Formula & Symmetry & Functional & Result & lab value \\
\hline
orthorhombic InS & #58 & r2SCAN & energy of formation -0.70 eV per atom & formation enthalpy -33 kcal/mol (298 K) \\
CaCu & Cmcm & r2SCAN & density 3.65 g/cm³; energy above competing phases -9 meV/atom; cohesive energy 3.10 eV/atom; states at Fermi level 0.53 per eV per atom & CaCu (α, Pnma): density 3.52 g/cm³ (X-ray diffraction) \\